First-principles data

With DFT-r2SCAN, we obtain for Zr3Fe4Si4 (Immm) (remark: metallic, and in good metals electrons carry most of the heat) a Pugh ratio (K/G) of 1.58, a longitudinal wave velocity of 6.70 km s⁻¹, a sound velocity v_T (shear mode) of 3.92 km s⁻¹, a Debye-averaged speed of sound of 4.35 km s⁻¹, a T_Debye of 528 K and a minimum phonon thermal conductivity of 1.3 W/mK. Calculations on Nb6GaSb (Pm-3) with DFT-r2SCAN (remark: metallic, and in good metals electrons carry most of the heat) yield a Pugh ratio (K/G) of 2.89, a longitudinal wave velocity of 5.43 km s⁻¹, a sound velocity v_T (shear mode) of 2.64 km s⁻¹, a Debye-averaged speed of sound of 2.97 km s⁻¹, a T_Debye of 338 K and a minimum phonon thermal conductivity of 0.87 W/mK. Calculations on La4Ag3In (R-3m) with DFT-r2SCAN (remark: metallic, and in good metals electrons carry most of the heat) yield a Pugh ratio (K/G) of 3.54, a longitudinal wave velocity of 3.18 km s⁻¹, a sound velocity v_T (shear mode) of 1.44 km s⁻¹, a Debye-averaged speed of sound of 1.62 km s⁻¹, a T_Debye of 158 K and a minimum phonon thermal conductivity of 0.36 W/mK. Calculations on C12H18Cd3N12O2S4 (P-1) with r²SCAN+rVV10 yield a Pugh ratio (K/G) of 1.68, a longitudinal wave velocity of 3.22 km s⁻¹, a sound velocity v_T (shear mode) of 1.86 km s⁻¹, a Debye-averaged speed of sound of 2.06 km s⁻¹, a T_Debye of 274 K and a minimum phonon thermal conductivity of 0.77 W/mK. With DFT-r2SCAN, we obtain for ScHf2Ga2 (P4/mbm) (remark: metallic, and in good metals electrons carry most of the heat) a Pugh ratio (K/G) of 1.56, a longitudinal wave velocity of 4.80 km s⁻¹, a sound velocity v_T (shear mode) of 2.82 km s⁻¹, a Debye-averaged speed of sound of 3.13 km s⁻¹, a T_Debye of 346 K and a minimum phonon thermal conductivity of 0.80 W/mK. Calculations on V2MoS6 (C2/m) with r²SCAN+rVV10 (remark: metallic, and in good metals electrons carry most of the heat) yield a Pugh ratio (K/G) of 1.65, a longitudinal wave velocity of 4.52 km s⁻¹, a sound velocity v_T (shear mode) of 2.62 km s⁻¹, a Debye-averaged speed of sound of 2.91 km s⁻¹, a T_Debye of 331 K and a minimum phonon thermal conductivity of 0.80 W/mK. Calculations on NbNi9Si2 (P4/mmm) with DFT-r2SCAN (remark: metallic, and in good metals electrons carry most of the heat) yield a Pugh ratio (K/G) of 2.17, a longitudinal wave velocity of 6.66 km s⁻¹, a sound velocity v_T (shear mode) of 3.56 km s⁻¹, a Debye-averaged speed of sound of 3.97 km s⁻¹, a T_Debye of 532 K and a minimum phonon thermal conductivity of 1.6 W/mK. Calculations on SrSiF (R-3m) with DFT-r2SCAN yield a Pugh ratio (K/G) of 1.55, a longitudinal wave velocity of 5.70 km s⁻¹, a sound velocity v_T (shear mode) of 3.36 km s⁻¹, a Debye-averaged speed of sound of 3.72 km s⁻¹, a T_Debye of 407 K and a minimum phonon thermal conductivity of 0.94 W/mK.